BF2/Ir(211) was studied in rev-vdW-DF2, where its adsorbate net charge from Bader charge analysis equals 0.03 e, its adsorption-induced work function shift Δφ for a surface area of 1.09 nm² per adsorbate equals 0.40 eV and its highest adsorbate normal-mode frequency (harmonic approximation) equals 1250 1/cm.

the gas-phase dissociative electron attachment e⁻ + MoO2Me → Mo(O)Me + O⁻ was studied in B2GP-PLYP-D3(BJ)//ωB97X-D3(BJ) (remark: not checked against measurements), where its thermochemical onset at 0 K equals 5.41 eV.

Within scalar-relativistic r2SCAN, an isolated H⁰–Br⁰ atom pair (zero of energy at infinitely separated atoms, lowest electronic state obtained) (remark: not checked against measurements) is found to have a V(r = 1.2 Å) of -3.124 eV.

Within r2SCAN on HSE06 geometries, a carbon interstitial in w-AlN (charge +3, spin 1/2, about C3v symmetry, nucleus: Al with 4 N at 1.87 to 1.92 Å, 3.94 Å from the atom with the most spin, mean of 3 alike) (remark: this charge is never the stable one; a lower, rearranged state exists; the isotropic part lacks core polarization) is found to have a ²⁷Al isotropic hyperfine coupling constant of 3.78 MHz and a ²⁷Al anisotropic hyperfine constant b (A∥ = a + 2b) of 0.28 MHz.